{"compound": "Cu2ScIn5P4S4", "space_group": "I-42m", "method": "MACE-MPA-0 (machine-learned potential)", "formation energy [eV/atom]": -0.42}